First-principles data

formula	space group	functional	remark	result
EuAuHg2	Cmcm	r²SCAN	the magnetic order is undecided	largest atomic magnetic moment 6.81 μB; saturation magnetic polarisation Js 0.00 T; unsigned degree of spin polarisation at EF 0.00 %; E(lowest non-FM order) − E(FM) -2 meV per magnetic atom
Cs₂SnAs₂	Ibam, #72	r2SCAN+rVV10	-	magnetic moment per atom 0.00 μ_B/atom
Ga₄GeSb₂Te	I4̄2m, #121	HSE06	-	theoretical band-gap energy 0.82 eV
Ta₂MoIr(1 1 1)	P4₂/mmc, #131	r²SCAN	-	work function φ 4.09 eV